orthorhombic CuGaO₂ (space group Pna2₁) by r2SCAN => field gradient Vzz (Cu) -5.88 ×10²¹ V/m², field gradient's asymmetry (Cu) 0.97, quadrupole coupling size (Cu) 31.3 MHz, highest NQR line (Cu) 17.9 MHz, field gradient Vzz (Ga) -0.70 ×10²¹ V/m², field gradient's asymmetry (Ga) 0.50
monoclinic C₈H₁₇N₃O₄S₂ (space group P2₁) by r²SCAN+rVV10 => distance to the next valence band 0.00 eV
trigonal WMoCr (space group P3m1) by r2SCAN => mean Bader charge (W) -0.25 e, mean Bader charge (Mo) -0.03 e, mean Bader charge (Cr) 0.28 e
monoclinic Na₂Mn(PO₄)F (space group P2₁/c) by r²SCAN+U shifted to the HSE06 gap => onset of direct absorption at 1 per μm 6.08 eV, computed onset above band gap 1.04 eV, onset of direct absorption at 10 per μm 7.59 eV, direct absorption at 589 nm 0.00 per μm, efficiency of an ideal solar cell 0.5 μm thick by direct absorption 0.0 %